First-principles data

## Ti2N [P42/mnm, tetragonal], Li_i migration
DFT-r2SCAN results
magnetic moment of Li (in the lowest state): 0.0 μB
relaxation volume (in the lowest state): 6.9 Å³
shortest Li-Ti distance (in the lowest state): 2.13 Å
shortest Li-N distance (in the lowest state): 2.13 Å

## Ti5Si3 [P63/mcm], Li on Si's site
DFT-r2SCAN results
magnetic moment of Li: 0.0 μB
relaxation volume: 1.9 Å³
shortest Li-Ti distance: 2.62 Å
shortest Li-Si distance: 2.92 Å